Simulation summary

crystal, case, method, remark, log10 of an upper bound on the high-pressure rate constant in s⁻¹ (200 °C), log10 of an upper bound on the high-pressure rate constant in s⁻¹ (300 °C), log10 of an upper bound on the high-pressure rate constant in s⁻¹ (400 °C)
gas-phase reaction Bi(SH)3 → Bi(SH)2 + SH, -, a collision-limit estimate on ωB97M-V//PBE0-D3(BJ), not checked against measurements, -6.9, -2.6, 0.3
gas-phase reaction Zr(nBu)Cl3 → ZrCl3 + nBu, -, a collision-limit estimate on ωB97M-V//PBE0-D3(BJ), not checked against measurements, -11.5, -6.0, -2.3
gas-phase reaction CoCl2(C2H4) → CoCl2 + C2H4, -, a collision-limit estimate on ωB97M(2)//PBE0-D3(BJ), not checked against measurements, 10.2, 11.2, 11.9
gas-phase reaction Ti(NMe2)3(hmds) → Ti(NMe2)3 + hmds, hmds: bis(trimethylsilyl)amido, a collision-limit estimate on PBE0-D3(BJ), not checked against measurements, -22.2, -14.6, -9.2
gas-phase reaction GaH3(AsH3) → GaH3 + AsH3, -, a collision-limit estimate on CCSD(T)//PBE0-D3(BJ), not checked against measurements, 11.9, 12.6, 13.0
gas-phase reaction SbCl → Sb + Cl, -, a collision-limit estimate on PBE0-D3(BJ), not checked against measurements, -19.5, -13.5, -9.4
the gas-phase reaction GaH2(SMe) → GaH2 + SMe, -, a collision-limit estimate on ωB97M(2)//PBE0-D3(BJ), not checked against measurements, -20.8, -14.1, -9.4
the gas-phase reaction GaPh3 → GaPh2 + Ph, -, a collision-limit estimate on ωB97M(2)//PBE0-D3(BJ), not checked against measurements, -21.1, -13.8, -8.7
gas-phase reaction AlEt3(NHMe2) → AlEt3 + HNMe2, -, a collision-limit estimate on ωB97M(2)//PBE0-D3(BJ), not checked against measurements, 6.2, 8.4, 9.9
gas-phase reaction SiCl2(PMe3) → SiCl2 + PMe3, -, a collision-limit estimate on CCSD(T)//PBE0-D3(BJ), not checked against measurements, 7.1, 9.0, 10.3
gas-phase reaction Ni(allyl)2 → Ni(allyl) + allyl, -, a collision-limit estimate on ωB97M(2)//PBE0-D3(BJ), not checked against measurements; far from the other functionals, -25.7, -17.7, -12.1
gas-phase reaction [Sr(NH2)2]2 → 2 Sr(NH2)2, -, a collision-limit estimate on PBE0-D3(BJ), not checked against measurements, -12.0, -6.6, -2.9
gas-phase reaction ScCp2F → ScCp2 + F, -, a collision-limit estimate on ωB97M(2)//PBE0-D3(BJ), not checked against measurements, -51.9, -39.9, -31.5
gas-phase reaction [AlCl2(NMe2)]2 → 2 AlCl2(NMe2), -, a collision-limit estimate on PBE0-D3(BJ), not checked against measurements, -9.9, -4.6, -1.0
gas-phase reaction [MoH4]2 → 2 MoH4, -, a collision-limit estimate on ωB97M(2)//PBE0-D3(BJ), not checked against measurements; far from the other functionals, -13.3, -8.2, -4.6
gas-phase reaction Mo(C2Me2)(CO)5 → Mo(CO)5 + butyne, "C2Me2: 2-butyne, butyne: 2-butyne", a collision-limit estimate on PBE0-D3(BJ), not checked against measurements, 6.5, 8.5, 10.0
the gas-phase reaction BMe2(OCH2CF3) → BMe2 + OCH2CF3, -, a collision-limit estimate on PBE0-D3(BJ), not checked against measurements, -40.5, -29.9, -22.4
gas-phase reaction NbF4(OtBu) → NbF4 + OtBu, -, a collision-limit estimate on r2SCAN-D4//PBE0-D3(BJ), not checked against measurements, -24.6, -16.8, -11.4
the gas-phase reaction MnBr → Mn + Br, -, a collision-limit estimate on ωB97M-V//PBE0-D3(BJ), not checked against measurements, -14.6, -9.6, -6.1
gas-phase reaction Pd(guan)2 → Pd(guan) + guan, "guan: N,N'-diisopropyl-2-dimethylamidoguanidinato", a collision-limit estimate on PBE0-D3(BJ), not checked against measurements, -13.7, -7.4, -3.0
gas-phase reaction Ti(MeCp)(OEt)3 → Ti(MeCp)(OEt)2 + OEt, -, a collision-limit estimate on PBE0-D3(BJ), not checked against measurements, -16.3, -9.7, -5.2
gas-phase reaction AlCl2(NEt2) → AlCl2 + NEt2, -, a collision-limit estimate on ωB97M(2)//PBE0-D3(BJ), not checked against measurements, -23.3, -15.8, -10.5
gas-phase reaction InMe3(py) → InMe3 + pyridine, py: pyridine, a collision-limit estimate on CCSD(T)//PBE0-D3(BJ), not checked against measurements, 9.7, 11.1, 12.1
gas-phase reaction InH2Me → InHMe + H, -, a collision-limit estimate on r2SCAN-D4//PBE0-D3(BJ), not checked against measurements, -15.0, -9.5, -5.6